Relaxed structures from a DFT study of the reaction SbCl3(g) → SbCl2* + Cl* (dissociative adsorption) at two bonded surface atoms (bare Ge and bare Ge) on otherwise H-covered Ge(110)

They can include metastable forms and reference structures, such as a clean host or a free molecule. Learned potentials proposed many of the starting structures, and made any amorphous part.

A slab (Cl3Ge60H22Sb), relaxed in r2SCAN+rVV10 with the first 24 atoms held:
86
Lattice="12.0007 0 0 0 11.3144 0 0 0 27.5" pbc="T T F"
H 0 0.889 6
H 4 0.889 6
H 8.001 0.889 6
H 2 3.354 6
H 6 3.354 6
H 10.001 3.354 6
H 0 6.546 6
H 4 6.546 6
H 8.001 6.546 6
H 2 9.011 6
H 6 9.011 6
H 10.001 9.011 6
Ge 0 0 7.257
Ge 4 0 7.257
Ge 8.001 0 7.257
Ge 2 4.243 7.257
Ge 6 4.243 7.257
Ge 10.001 4.243 7.257
Ge 0 5.657 7.257
Ge 4 5.657 7.257
Ge 8.001 5.657 7.257
Ge 2 9.9 7.257
Ge 6 9.9 7.257
Ge 10.001 9.9 7.257
Ge 4.006 1.414 9.233
Ge 7.992 1.409 9.244
Ge 11.997 1.414 9.233
Ge 1.999 2.817 9.224
Ge 6 2.835 9.239
Ge 9.996 2.827 9.239
Ge 0.001 7.08 9.23
Ge 4.003 7.075 9.243
Ge 8.003 7.075 9.236
Ge 2.004 8.486 9.239
Ge 6.003 8.485 9.238
Ge 10.001 8.491 9.239
Ge 0.012 0.006 11.229
Ge 2.008 4.262 11.192
Ge 5.999 4.252 11.229
Ge 9.998 4.254 11.221
Ge 0.001 5.67 11.224
Ge 7.998 5.669 11.23
Ge 2.01 9.899 11.234
Ge 10.003 9.911 11.23
Ge 4.009 11.312 11.223
Ge 7.99 11.312 11.248
Ge 4.002 5.675 11.255
Ge 5.989 9.87 11.25
Ge 0.003 1.441 13.211
Ge 4.04 1.427 13.201
Ge 7.994 1.434 13.228
Ge 2.032 2.83 13.196
Ge 10.004 2.842 13.211
Ge 6.012 2.876 13.241
Ge 7.998 7.063 13.238
Ge 11.999 7.107 13.204
Ge 2.01 8.501 13.246
Ge 9.98 8.5 13.223
Ge 3.94 6.986 13.334
Ge 5.968 8.438 13.255
Ge 2.222 4.587 14.876
Ge 7.995 0 15.196
Ge 11.991 0.01 15.177
Ge 5.943 4.319 15.207
Ge 10.027 4.26 15.185
Ge 0.042 5.64 15.174
Ge 8.01 5.624 15.201
Ge 1.998 9.95 15.219
Ge 6.008 9.908 15.201
Ge 9.994 9.932 15.193
Ge 4.019 11.309 15.17
Ge 4.096 5.941 15.689
H 4.067 0.925 16.409
H 11.946 0.938 16.414
H 6.083 3.353 16.403
H 10.054 3.36 16.431
H 0.095 6.549 16.414
H 8.046 6.543 16.438
H 7.984 0.881 16.459
H 10.02 9.046 16.451
H 1.998 9.068 16.478
H 5.994 9.052 16.48
Sb 2.121 2.714 17.51
Cl 0.384 3.83 18.627
Cl 1.973 0.69 18.714
Cl 3.905 3.607 18.736

A slab (Cl3Ge60H22Sb), relaxed in r2SCAN+rVV10 with the first 24 atoms held:
86
Lattice="12.0007 0 0 0 11.3144 0 0 0 27.5" pbc="T T F"
H 0 0.889 6
H 4 0.889 6
H 8.001 0.889 6
H 2 3.354 6
H 6 3.354 6
H 10.001 3.354 6
H 0 6.546 6
H 4 6.546 6
H 8.001 6.546 6
H 2 9.011 6
H 6 9.011 6
H 10.001 9.011 6
Ge 0 0 7.257
Ge 4 0 7.257
Ge 8.001 0 7.257
Ge 2 4.243 7.257
Ge 6 4.243 7.257
Ge 10.001 4.243 7.257
Ge 0 5.657 7.257
Ge 4 5.657 7.257
Ge 8.001 5.657 7.257
Ge 2 9.9 7.257
Ge 6 9.9 7.257
Ge 10.001 9.9 7.257
Ge 0 1.414 9.238
Ge 4.001 1.413 9.241
Ge 7.999 1.421 9.232
Ge 2.003 2.825 9.232
Ge 5.996 2.829 9.236
Ge 10.002 2.827 9.234
Ge 0.003 7.074 9.233
Ge 3.999 7.07 9.249
Ge 7.999 7.068 9.237
Ge 2.002 8.485 9.236
Ge 6.001 8.48 9.229
Ge 9.998 8.482 9.234
Ge 7.998 0.012 11.224
Ge 2.005 4.237 11.226
Ge 5.995 4.239 11.233
Ge 10.006 4.244 11.223
Ge 8 5.649 11.227
Ge 0.004 5.657 11.222
Ge 2.002 9.904 11.224
Ge 6.005 9.901 11.209
Ge 9.991 9.901 11.221
Ge 4.006 11.312 11.237
Ge 11.994 11.309 11.228
Ge 4.002 5.661 11.26
Ge 8.002 1.432 13.216
Ge 11.98 1.394 13.231
Ge 2.002 2.763 13.184
Ge 5.988 2.835 13.23
Ge 10.003 2.838 13.218
Ge 8 7.057 13.22
Ge 11.995 7.091 13.198
Ge 1.992 8.506 13.224
Ge 6.023 8.497 13.2
Ge 9.987 8.489 13.211
Ge 4.017 1.374 13.261
Ge 4.004 7.112 13.255
Ge 2.017 4.31 15.054
Ge 8.018 0.002 15.177
Ge 5.999 4.252 15.22
Ge 9.996 4.257 15.198
Ge 7.996 5.644 15.208
Ge 11.986 5.654 15.16
Ge 1.99 9.914 15.208
Ge 6.051 9.902 15.173
Ge 9.997 9.908 15.187
Ge 4.028 11.25 15.246
Ge 11.99 11.293 15.211
Ge 4.025 5.697 15.269
H 8.014 0.89 16.435
H 6.013 3.324 16.443
H 0.049 6.532 16.426
H 1.931 8.97 16.427
H 6.155 8.965 16.38
H 9.973 9.006 16.434
H 4.053 0.833 16.491
H 11.96 0.873 16.458
H 10.023 3.364 16.45
H 8.004 6.549 16.453
Cl 2.02 3.138 16.946
Sb 3.288 6.382 17.796
Cl 4.315 8.468 18.268
Cl 4.977 5.07 18.79

A slab (Cl3Ge60H22Sb), relaxed in r2SCAN+rVV10 with the first 24 atoms held:
86
Lattice="12.0007 0 0 0 11.3144 0 0 0 27.5" pbc="T T F"
H 0 0.889 6
H 4 0.889 6
H 8.001 0.889 6
H 2 3.354 6
H 6 3.354 6
H 10.001 3.354 6
H 0 6.546 6
H 4 6.546 6
H 8.001 6.546 6
H 2 9.011 6
H 6 9.011 6
H 10.001 9.011 6
Ge 0 0 7.257
Ge 4 0 7.257
Ge 8.001 0 7.257
Ge 2 4.243 7.257
Ge 6 4.243 7.257
Ge 10.001 4.243 7.257
Ge 0 5.657 7.257
Ge 4 5.657 7.257
Ge 8.001 5.657 7.257
Ge 2 9.9 7.257
Ge 6 9.9 7.257
Ge 10.001 9.9 7.257
Ge 4.006 1.415 9.237
Ge 7.994 1.412 9.24
Ge 11.997 1.415 9.235
Ge 1.999 2.817 9.23
Ge 6 2.833 9.237
Ge 9.997 2.827 9.238
Ge 0.002 7.077 9.23
Ge 4.003 7.075 9.239
Ge 8.002 7.073 9.237
Ge 2.003 8.486 9.235
Ge 6.003 8.486 9.238
Ge 10.001 8.489 9.239
Ge 0.008 0.011 11.233
Ge 4.009 0.002 11.231
Ge 7.995 0.004 11.24
Ge 6 4.242 11.231
Ge 9.996 4.248 11.224
Ge 2.007 4.256 11.211
Ge 4.006 5.666 11.244
Ge 7.997 5.664 11.232
Ge 11.998 5.662 11.221
Ge 2.008 9.907 11.221
Ge 5.995 9.884 11.239
Ge 10.002 9.913 11.226
Ge 4.034 1.4 13.235
Ge 7.999 1.424 13.233
Ge 11.996 1.428 13.231
Ge 2.029 2.81 13.226
Ge 10.004 2.84 13.22
Ge 6.007 2.851 13.237
Ge 7.996 7.07 13.232
Ge 11.991 7.112 13.185
Ge 2.002 8.5 13.214
Ge 5.98 8.465 13.241
Ge 9.977 8.507 13.221
Ge 3.957 7.027 13.281
Ge 2.186 4.605 14.86
Ge 5.949 4.314 15.182
Ge 10.028 4.272 15.188
Ge 8.006 5.631 15.198
Ge 0.03 5.669 15.169
Ge 1.986 9.911 15.196
Ge 6.001 9.901 15.209
Ge 9.997 9.927 15.199
Ge -0.001 11.308 15.196
Ge 3.997 11.281 15.214
Ge 7.992 11.302 15.2
Ge 4.092 5.924 15.56
H 0.003 0.9 16.442
H 6.035 3.386 16.417
H 10.063 3.386 16.446
H 8.022 6.544 16.441
H 0.09 6.586 16.401
H 1.956 8.999 16.43
H 10.005 9.022 16.444
H 3.991 0.885 16.45
H 7.985 0.881 16.454
H 6.028 9.007 16.461
Cl 2.17 5.3 18.702
Cl 3.778 8.487 18.654
Sb 4.356 6.205 18.774
Cl 4.497 6.161 21.146
